First-principles data

Crystal, Symmetry, Theory, G-modulus [GPa], Young's modulus of elasticity [GPa], Poisson ratio, Mass per unit volume [g/cm3], Incompressibility K [GPa], Elastic anisotropy index Aᵁ
monoclinic Sr-In-Ga compound SrInGa, C2/m, r²SCAN, 27.0, 67.0, 0.24, 5.66, 42.9, 0.64
tetragonal Y-Sc-Rh compound Y3ScRh4, P4/mmm, r²SCAN, 40.0, 108, 0.35, 7.87, 123, 0.07
monoclinic Y4Te3S4, C2/m, r2SCAN+rVV10, 27.5, 71.0, 0.29, 4.76, 56.5, 0.62
cubic AuSbAs, P2_13, r²SCAN, 32.1, 86.2, 0.34, 9.55, 90.1, 0.21
rhombohedral Mg-Ni-Ga compound MgNi4Ga3, R-3m, r²SCAN, 56.3, 150, 0.33, 7.93, 149, 2.0
CrMnRuGe, F-43m, r²SCAN, 73.8, 192, 0.30, 8.63, 164, 2.1
tetragonal HoBi2O4I, P4/mmm, r²SCAN, 42.5, 107, 0.26, 8.75, 67.3, 1.3
tetragonal Sr3AsBrCl2, P4/mmm, r2SCAN+rVV10, 22.9, 56.5, 0.24, 3.56, 35.6, 1.2